DFT results

According to DD-RSH-CAM, antisite aluminum on the germanium sublattice in monoclinic AlAgGe2O6 (space group C2/c, monoclinic) (remark: further charges may be stable) has a (0/-1) CTL above the VBM of 1.72 eV and a (0/-1) CTL below the CBM of 3.81 eV.
At the DD-RSH-CAM level, antisite zirconium on the germanium sublattice in monoclinic ZrK2Ge2O7 (space group C2/c, monoclinic) shows a (+2/+1) CTL above the VBM of 0.71 eV, a (+2/+1) CTL below the CBM of 7.24 eV, a (+1/0) CTL above the VBM of 2.50 eV, a (+1/0) CTL below the CBM of 5.45 eV, a (0/-2) CTL above the VBM of 6.67 eV and a (0/-2) CTL below the CBM of 1.29 eV.
According to r2SCAN with HSE06 band edges, O on N's site in alpha-NaFeO2-type SrHfN2 (space group R-3m) (remark: Its formation energy is below zero at every Fermi level, so either the crystal takes up this defect in bulk, or a competing phase that would limit it isn't listed) has a (+1/0) CTL above the VBM of 1.19 eV and a (+1/0) CTL below the CBM of 0.00 eV.
At the r2SCAN with HSE06 band edges level, a missing platinum atom in cubic platinum pernitride (PtN2) (space group Pa-3, cubic) (remark: further charges may be stable) shows a (+2/+1) CTL above the VBM of 0.52 eV, a (+2/+1) CTL below the CBM of 1.93 eV, a (+1/0) CTL above the VBM of 0.81 eV, a (+1/0) CTL below the CBM of 1.64 eV, a (0/-1) CTL above the VBM of 1.06 eV and a (0/-1) CTL below the CBM of 1.39 eV.
According to r2SCAN with HSE06 band edges, Mg on Tb's site in TbSF (space group P4/nmm) (remark: further charges may be stable; 4f levels left out) has a (0/-1) CTL above the VBM of 0.45 eV and a (0/-1) CTL below the CBM of 1.73 eV.
At the r2SCAN with HSE06 band edges level, a missing magnesium atom in tetragonal MgK2H4 (space group I4/mmm, tetragonal) shows a (+2/0) CTL above the VBM of 1.77 eV, a (+2/0) CTL below the CBM of 2.74 eV, a (0/-2) CTL above the VBM of 2.96 eV and a (0/-2) CTL below the CBM of 1.55 eV.
At the r2SCAN+rVV10 with HSE06 band edges level, antisite selenium on the antimony sublattice in rhombohedral ScSbSe3 (space group R3m, rhombohedral) (remark: further charges may be stable) shows a (0/-1) CTL above the VBM of 0.01 eV, a (0/-1) CTL below the CBM of 1.23 eV, a (-1/-3) CTL above the VBM of 0.19 eV and a (-1/-3) CTL below the CBM of 1.05 eV.
At the DD-RSH-CAM level, a missing oxygen atom in monoclinic Hg2AsO4F (space group C2/c, monoclinic) (site 8f at 0.14 0.3 0.36) (remark: further charges may be stable) shows a (+2/0) CTL above the VBM of 2.81 eV and a (+2/0) CTL below the CBM of 0.94 eV.